Formula, Space group, Case, Method, Electronic contribution to the dielectric constant as entered in AMSET
Li6LaSb3, R-3m, "temperature: 900, bands: hse06, carriers: electrons, doping: 19", perturbation theory (r2SCAN), 11.4
CuTaWSe4, Pmn2_1, "temperature: 600, bands: hse06, carriers: holes, doping: 19", perturbation theory (r2SCAN), 13.2
Sc2Au3Sb3, Imm2, "temperature: 300, bands: hse06, carriers: holes, doping: 19", perturbation theory (r2SCAN), 21.5
AuSbTe, P212121, -, perturbation theory (r2SCAN), 23.3
Mg3Cd5Se16, P1, "temperature: 600, bands: hse06, carriers: holes, doping: 19", perturbation theory (r2SCAN), 7.9
TiAuAl, F-43m, "temperature: 300, bands: hse06, carriers: holes, doping: 19", perturbation theory (r2SCAN), 22.0
AgTe, Pbca, "temperature: 600, bands: hse06, carriers: electrons, doping: 19", perturbation theory (r2SCAN), 12.4
wurtzite aluminum antimonide, -, "temperature: 900, bands: hse06, carriers: electrons, doping: 19", perturbation theory (r2SCAN), 10.0
CuTeSeI, P21/c, "temperature: 600, bands: hse06, carriers: holes, doping: 19", perturbation theory (r2SCAN), 9.9
Be3P2, P213, "temperature: 300, bands: hse06, carriers: electrons, doping: 19", perturbation theory (r2SCAN), 10.6
Ag3TaTe4, P-43m, "temperature: 300, bands: hse06, carriers: holes, doping: 19", perturbation theory (r2SCAN), 6.7
NaInTe2, I-42d, "temperature: 300, bands: hse06, carriers: electrons, doping: 19", perturbation theory (r2SCAN), 5.7